| crystal | symmetry | case | method | remark | result |
|---|---|---|---|---|---|
| gold (Au) | No. 225 | Ir_Au at the unstable stacking fault along the 1/6[11$\bar{2}$] slip path on (111) | PBEsol on r2SCAN geometries | not checked against measurements | segregation energy (on the site nearest the fault plane, negative if bound) 0.126 eV; segregation energy (on the lowest site near the fault, negative if bound) 0.010 eV |
| single Rh adatom at a B-type step on Rh(111) with In in every other edge site | - | - | r2SCAN+rVV10 | this method missed its lab check on barriers; the adatom is metastable, as it's lower once it enters or rearranges the surface; the slab's magnetism may be an artefact; the added element's arrangement is assumed | hopping barrier on the upper terrace 0.199 eV; hopping barrier along the step's foot 0.705 eV; barrier for descending the step by a hop, from its upper edge 0.925 eV; Ehrlich-Schwoebel barrier by a hop (descent saddle less terrace saddle) 0.819 eV; barrier for descending the step by exchange, from its upper edge 0.230 eV; Ehrlich-Schwoebel barrier by exchange (descent saddle less terrace saddle) 0.124 eV |